DFT results

| crystal | symmetry | case | functional | remark | result |
|---|---|---|---|---|---|
| β-gallia | - | Hf–vacancy complex (Hf_Ga–v_O), occupying the Ga(6 O, mean 2.00 Å) and O(4 Ga, mean 2.01 Å) sites, net magnetization 1 μB in charge state +2 and 0 μB in charge state +1, metastable configuration in charge states +2 and +1 | HISS | one charge is never the lowest (negative U); the pair isn't bound at some charges; the host also self-traps holes; such values missed their lab check | vertical transition energy for radiative hole capture, initial charge state +1 1.64 eV; E_opt (vertical), hole photoionization to the valence band from charge +2 4.35 eV |
| α-aluminium oxide | - | F–vacancy complex (F_O–v_O), total magnetization (μB): 0 for q = +1, 1 for q = 0, metastable minimum for q = +1 | HISS | such values missed their lab check | Eem for electron capture at q = +1 (vertical, if radiative) 0.13 eV; vertical optical transition energy for electron ionization at q = 0 3.83 eV; vertical transition energy for radiative hole capture, initial charge state 0 5.62 eV; E_opt (vertical), hole photoionization to the valence band from charge +1 9.31 eV |
| quartz (silicon dioxide) | P3221 | C–Cu complex (C_O–Cu_i), spin magnetic moments of 1 and 2 μB in charge states +2 and +1, respectively | DD-r2SCAN | may be a broken-symmetry spin state; the spin is unsure; such values missed their lab check | Eem for electron capture at q = +2 (vertical, if radiative) 6.37 eV; vertical optical transition energy for electron ionization at q = +1 9.10 eV; vertical transition energy for radiative hole capture, initial charge state +1 1.48 eV; E_opt (vertical), hole photoionization to the valence band from charge +2 4.21 eV |
| cubic boron arsenide | - | H interstitial defect (H_i), total magnetization (μB): 1 for q = 0, 0 for q = -1, metastable minimum for q = 0 | HISS | such values missed their lab check | Eem for electron capture at q = 0 (vertical, if radiative) 0.82 eV; vertical optical transition energy for electron ionization at q = -1 1.57 eV; vertical transition energy for radiative hole capture, initial charge state -1 0.58 eV; E_opt (vertical), hole photoionization to the valence band from charge 0 1.33 eV |
| cubic Y2O3 | Ia-3 | Ti on Y's site, on the Y site with 6 O neighbours at a mean 2.28 Å, net spin 1 μB at charge +2 and 0 μB at charge +1, in a metastable form at charge +1 | DD-r2SCAN | such values missed their lab check | Eem for electron capture at q = +2 (vertical, if radiative) 4.20 eV |
| beta-silicon nitride | - | Tc substituting for Si (Tc_Si), total magnetization (μB): 1 for q = -2, 0 for q = -3, metastable minimum for q = -2 | HISS | one charge is never the lowest (negative U); such values missed their lab check | Eem for electron capture at q = -2 (vertical, if radiative) 1.94 eV; vertical optical transition energy for electron ionization at q = -3 3.47 eV; vertical transition energy for radiative hole capture, initial charge state -3 3.15 eV; E_opt (vertical), hole photoionization to the valence band from charge -2 4.68 eV |
| wurtzite ZnO | P63mc | Tc on Zn's site, net spin 2 μB at charge +3 and 1 μB at charge +2 | HISS | the spin is unsure; such values missed their lab check | Eem for electron capture at q = +3 (vertical, if radiative) 0.93 eV; vertical optical transition energy for electron ionization at q = +2 2.84 eV; vertical transition energy for radiative hole capture, initial charge state +2 0.62 eV; E_opt (vertical), hole photoionization to the valence band from charge +3 2.53 eV |
| wurtzite AlN | P63mc | W on Al's site, net spin 2 μB at charge +1 and 3 μB at charge 0 | hybrid DFT (HSE06) | the spin is unsure; such energies were too low in their lab check | Eem for electron capture at q = +1 (vertical, if radiative) 0.74 eV; vertical optical transition energy for electron ionization at q = 0 2.69 eV; vertical transition energy for radiative hole capture, initial charge state 0 2.90 eV; E_opt (vertical), hole photoionization to the valence band from charge +1 4.85 eV |